Simulation summary

- hexagonal VScC<sub>2</sub> (P-6m2, hexagonal): DFT-r2SCAN energy above competing phases 18 meV/atom, states at Fermi level 0.37 per eV per atom
- Y5GaAl2Si7 (P-6m2): DFT-r2SCAN energy above competing phases 56 meV/atom, states at Fermi level 0.42 per eV per atom
- orthorhombic SnPdNa (Pnma, orthorhombic): DFT-r2SCAN energy above competing phases -20 meV/atom, cohesive energy 3.25 eV/atom, states at Fermi level 0.31 per eV per atom
- rhombohedral InLuNa<sub>2</sub>O<sub>4</sub> (R-3m, rhombohedral): r2SCAN+rVV10 energy above competing phases 4 meV/atom
- monoclinic Ti<sub>2</sub>Zn<sub>3</sub>MgO<sub>8</sub> (Cc, monoclinic): DFT-r2SCAN energy above competing phases 19 meV/atom
- trigonal Zr<sub>2</sub>PI<sub>2</sub> (P-3m1, trigonal): r2SCAN+rVV10 energy above competing phases -49 meV/atom, states at Fermi level 0.23 per eV per atom
- rhombohedral YLuSb<sub>2</sub> (R-3m, rhombohedral): DFT-r2SCAN energy above competing phases 1 meV/atom
- monoclinic NbTaSe<sub>6</sub> (P2<sub>1</sub>/m, monoclinic): r2SCAN+rVV10 energy above competing phases 22 meV/atom, cohesive energy 4.67 eV/atom, states at Fermi level 0.23 per eV per atom